Computed values

Compound  Space group  Theory  Result
C12H12N6O4  P-1, no. 2  r2SCAN+rVV10  single-crystal elastic constant C45 0.2 GPa; single-crystal elastic constant C46 1.2 GPa; single-crystal elastic constant C56 -1.2 GPa
Sr2ZrO4  Pbam, no. 55  GW (G0W0@r2SCAN)  calculated band gap 5.74 eV
Sc6Ge2AsTe3  C2/m, no. 12  r²SCAN  As 4s orbital occupancy per atom 1.6; centre of gravity of the occupied As 4s states with respect to the Fermi energy -11.37 eV; As 4p orbital occupancy per atom 4.1; centre of gravity of the occupied As 4p states with respect to the Fermi energy -3.26 eV; Te 5s orbital occupancy per atom 1.7; centre of gravity of the occupied Te 5s states with respect to the Fermi energy -12.22 eV
Eu3Ge5  Cmcm, no. 63  r²SCAN  Ge 4p orbital occupancy per atom 2.6; centre of gravity of the occupied Ge 4p states with respect to the Fermi energy -2.91 eV